| Crystal | Space group | Method | Remark | Photon energy at which the direct absorption coefficient reaches 1 μm⁻¹ [eV] | Theoretical energy difference ΔE (absorption onset minus band gap) [eV] | Photon energy at which the direct absorption coefficient reaches 10 μm⁻¹ [eV] | α at 589 nm (direct transitions only) [per μm] | Ideal solar conversion efficiency of a 0.5 micron thick PV cell without phonon-assisted absorption [%] |
|---|---|---|---|---|---|---|---|---|
| CrSc2MnO6 | P21/c | r2SCAN+U shifted to the HSE06 gap | - | 3.44 | 0.29 | 3.66 | 0.00 | 1.8 |
| Yb(SeO3)F | P-1 | r2SCAN shifted to the HSE06 gap | - | 4.27 | 0.11 | 5.08 | 0.00 | 0.0 |
| MnZnCaF6 | P-31c | r2SCAN+U shifted to the HSE06 gap | - | 6.27 | 1.11 | 8.30 | 0.00 | 0.0 |
| SmNd2Rb3O6 | C2/m | r2SCAN shifted to the HSE06 gap | 4f levels left out | 4.95 | 0.08 | 5.33 | 0.00 | 0.0 |
| Ta2MgO6 | Pmn21 | r2SCAN shifted to the HSE06 gap | - | 4.81 | 0.14 | 5.08 | 0.00 | 0.0 |
| RbH2SeI | Pmma | r2SCAN+rVV10 shifted to the HSE06 gap | - | 4.70 | 0.14 | 5.23 | 0.00 | 0.0 |
| cerussite (PbCO3) | Pnma | r2SCAN shifted to the HSE06 gap | - | 5.20 | 0.57 | 5.71 | 0.00 | 0.0 |
| CaP4O11 | P21/c | r2SCAN shifted to the HSE06 gap | - | 8.25 | 0.84 | 9.27 | 0.00 | 0.0 |